compound & system & functional & remark & shortest bond from adsorbate O to surface Mo [Å] & shortest bond from adsorbate C to surface Mo [Å] & longest O-C bond length within the adsorbate [Å] & O-H bond length within the adsorbate [Å] \\
\hline
COOH on F-precovered Mo(110) (10.7 F/nm²) & 1.12 nm² cell & rev-vdW-DF2 & the layer rearranges into a higher form than its reference, and a lower one may exist; the layer has a lower arrangement that the search missed & 2.15 & 2.18 & 1.38 & 0.98 \\